compound & symmetry & functional & remark & ΔEf [eV per atom] \\
\hline
monoclinic V4Rh & C2/m & DFT-HSE06 & - & -0.32 \\
LaYCu4 & F-43m & DFT-r2SCAN & - & -0.08 \\
rhombohedral MgCaSe2 & R3m & DFT-r2SCAN & - & -1.70 \\
orthorhombic Mg7ZnO8 & Pmmm & DFT-PBEsol & - & -2.65 \\
Li2Ga2SSe3 & C2 & DFT-r2SCAN & - & -1.09 \\
rhombohedral Cd3HgS2Te2 & R3m & rMS-RPBEl & doubtful: it includes the strain energy of another functional's geometry & -0.38 \\
tetragonal Cu2Rh3Al5 & P4/mmm & DFT-PBEsol & - & -0.75 \\
cubic Cd4SiGeO8 & F-43m & MACE-MPA-0 (machine-learned potential) & - & -1.65 \\
Hf2PdCu & P4/mmm & rMS-RPBEl & - & -0.40 \\
cubic RhNiCuSn & F-43m & DFT-HSE06 & - & -0.33 \\
tetragonal Cs2KZrOCl5 & I4mm & DFT-HSE06 & - & -2.25 \\
cubic Cd4Te3O & P-43m & DFT-HSE06 & doubtful: it includes the strain energy of another functional's geometry & -0.57 \\